[rev-vdW-DF2] Cd2Re2O7 in Fd-3m: Re spin moment = 0.00 Bohr magnetons